Calculated properties

The Si–vacancy complex (Si_In–V_In) in zinc-blende indium phosphide (charge -1, C1 symmetry, local vibrational mode: the 4th highest of 7, mostly of atoms other than the defect's Si, in a phonon gap) was studied in r²SCAN (remark: its lab check passed, but had no case like this; a nearby empty level may soften the modes too much), where its harmonic frequency ω equals 272 1/cm. Within PBEsol at r²SCAN's lattice, Mn on Ga's site next to Si on Ga's site in wurtzite GaN (P63mc) (charge +1, Cs symmetry, local vibrational mode: the 2nd highest of 8) (remark: may lie within the host's longitudinal optical band) is found to have a harmonic frequency ω of 762 1/cm. Within optB88-vdW//rev-vdW-DF2, the reaction AlH(CH3)2* → AlH(CH3)* + CH3* on Al/Rh-terminated RhAl(110) precovered with 15.8 Al per nm² (1.01 nm² cell) (remark: the same calculation in rev-vdW-DF2 missed its lab check on clean surfaces' barriers; the surface itself rearranges) is found to have a transition-state energy relative to the adsorbed reactant of 0.01 eV and an apparent activation energy relative to the gas-phase reactant of -1.54 eV. A surface Zr atom (bonded to 6 O, and to Se of the adsorbate; 0.8 Å below the adsorbate-free surface's top heavy atom; one of 2 alike) beside reacted H2Se (split into HSe (on Zr) and H (on O)) on clean (-111)-oriented monoclinic ZrO2 surface (0.75 nm⁻² coverage) was studied in HSE06 ΔSCF on r²SCAN+rVV10 geometries (remark: its lab check passed, but had no case like this; other products may be lower; less sure for a transition metal in a compound), where its Zr 3d5/2 chemical shift referenced to the substrate's own Zr 3d5/2 line equals -0.26 eV. Within r²SCAN+rVV10//rev-vdW-DF2, the overall reaction Pt(PF3)4(g) + 4 O3(g) → Pt(s) + 4 POF3(g) + 4 O2(g) (remark: this method missed its lab check, putting depositions too far uphill) is found to have a reaction energy without zero-point or thermal corrections of -17.22 eV, a ΔG at 200 °C with each gas at 1 bar of -19.11 eV, a ΔG at 300 °C with each gas at 1 bar of -19.50 eV and a ΔG at 400 °C with each gas at 1 bar of -19.88 eV. Within B3LYP-D4/C-PCM, the second transition state in the aqueous cleavage of the Si-O bond of Si(OH)-O at a corner of the cube Si8O12, whose other corners bear H (a cluster model of SiO2) by water (helped by H3PO4) (3 further explicit waters, etchant at 1 mol/L, associative path; at this point: Si-O breaks and H transfer) is found to have a r(Si–O_leaving) of 2.086 Å and an imaginary-mode frequency ν_i (magnitude) of 697 1/cm. gaseous InCp3 (name: tris(cyclopentadienyl)indium) was studied in binary-encounter-Bethe (BEB) theory on G0W0 levels//ωB97X-D3(BJ) (remark: not checked against measurements), where its total electron ionization cross section at 70 eV equals 41.8 Å², its total electron ionization cross section at 100 eV equals 40.3 Å², its total electron ionization cross section at 200 eV equals 31.8 Å², its total electron ionization cross section at 500 eV equals 18.6 Å² and its total electron ionization cross section at 1000 eV equals 11.3 Å². solid Ti(C4H10Se)2Cl4 (C4H10Se has SMILES CC[Se]CC) (molecular crystal in the P21/c structure, primitive cell of 4 formula units) was studied in r²SCAN-D4//rev-vdW-DF2 (remark: the same calculation in rev-vdW-DF2 missed its lab check on differences between like compounds; melting and decomposition are ignored; this method overstates metal-organics' vapor pressures, on average over tenfold), where its log10 of the vapor pressure in Pa at 25 °C equals -2.7, its log10 of the vapor pressure in Pa at 125 °C equals 2.3, its log10 of the vapor pressure in Pa at 175 °C equals 3.9, its log10 of the vapor pressure in Pa at 225 °C equals 5.3 and its equilibrium sublimation temperature at p = 1 Torr equals 394 K. InP (F-43m) at 6.25% Sb occupancy of the P site (1.2×10²¹ Sb atoms per cm³) (periodic impurity array (q = 0), undoped r2SCAN+rVV10 latt. params., w/o SOC) was studied in r²SCAN (remark: not checked against measurements), where its host-band free-carrier count per dopant equals 0.00. Within r²SCAN ΔSCF, an O atom (neighbours Zn at 1.91 Å (which has 4 O), Zn at 1.93 Å (4 O), In at 2.15 Å (5 O); 3.14 Å from the defect) at an O vacancy (charge +2; the missing O was bonded to 1 In and 3 Zn; nearest metals Zn at 2.5 Å, In at 2.8 Å, Zn at 2.9 Å, Zn at 3.0 Å and Zn at 3.1 Å) in amorphous InZnO_x (In/Zn = 1/2) (remark: not checked against measurements; a learned potential made the glass; without the cell's charged background, about 0.2 eV higher per unit of positive charge) is found to have an oxygen 1s core-level binding energy minus its mean value in the film without defects of -0.28 eV. Within RPBE//rev-vdW-DF2, the elementary step PF2* → PF* + F* at the Al/Ru-terminated (110) surface of RuAl (remark: not checked against measurements) is found to have a reaction energy with each species adsorbed separately of 0.01 eV. Within rev-vdW-DF2, an ordered monolayer of the carboxylic acid C7HF5O2 (R-COOH → RCOO* + ½ H2, R = pentafluorophenyl) on bare (110)-oriented NiAl surface (2.89 × 10¹⁴ molecules/cm², 1 per cell) (remark: this kind of calculation missed its lab check) is found to have a d_SAM (top uncoated-surface atom to top adsorbate atom, excl. H) of 8.3 Å.